A surface Zr atom (bonded to 7 O, and to F of the adsorbate; 1.5 Å below the adsorbate-free surface's top heavy atom) beside intact adsorbed HF on hydroxylated (1̄11) surface of monoclinic ZrO₂ with 4.5 bridging OH groups per nm² (0.75 nm⁻² coverage) was studied in PBEsol ΔSCF on r2SCAN+rVV10 geometries (remark: its lab check passed, but had no case like this; its calibration, in a metal, may not carry over; at best metastable, as a reacted form is lower; less sure for a transition metal in a compound), where its Zr 3d5/2 BE (vs. E_vac of the adsorbate-free surface, one-point calibration to experiment) equals 186.15 eV.

A Zr atom (in C12H29O4Zr; bonded to 4 O, and to 2 O of the surface) of reacted Zr(OiPr)4 (turned into C12H29O4Zr (with H from the slab, on O)) on α-cristobalite SiO₂ (101) with silanol number αOH = 4.9 nm⁻² (single silanols) (0.61 nm⁻² coverage) was studied in r2SCAN ΔSCF on r2SCAN+rVV10 geometries (remark: its lab check passed, but had no case like this; its calibration, in a metal, may not carry over; other products may be lower; less sure for a transition metal in a compound), where its Zr 3d5/2 BE (vs. E_vac of the adsorbate-free surface, one-point calibration to experiment) equals 186.65 eV.